Simulation summary

At the r2SCAN+rVV10 level, bis(N,N'-diisopropylacetamidinato)cobalt adsorbed on bare TiN(100) (1.78 nm² cell) (remark: the adsorbed molecule has a nearly broken bond) shows a shortest distance from the molecule's Co to the surface's N of 1.92 Å, a shortest distance from the molecule's N to the surface's Ti of 2.19 Å, an elongation of the molecule's most stretched Co-N bond on adsorption of 33 % and a net Bader charge of the adsorbed molecule of -0.57 e.